DFT results

Co6Ni2Si3Ge (space group Pm); SCAN (remark: doubtful: it includes the strain energy of another functional's geometry); energy of mixing ΔE$_{mix}$ (reference states: Co$_{3}$NiGe$_{2}$ and Co$_{3}$NiSi$_{2}$, both in space group Pm): 9.000 meV atom⁻¹